Simulation summary

* amorphous InGaZnO₄ generated with a cooling rate of 270 K/ps, In atom (bonded to 6 O; 2.84 Å from the defect) at interstitial H (charge +1; as a hydroxyl; nearest metals Zn at 2.5 Å, In at 2.8 Å, In at 2.8 Å, Ga at 3.0 Å and In at 3.1 Å): r²SCAN (remark: such values missed their lab check, which had only other elements; a learned potential made the glass; the sign means little, as η is near 1) quadrupole coupling C_Q of ¹¹⁵In -120 MHz, field-gradient asymmetry η 0.99